scheelite-type HfGeO4, (001) surface, 5.3 Å thin film | HSE06@PBE | calculated direct gap E_g,dir 5.337 eV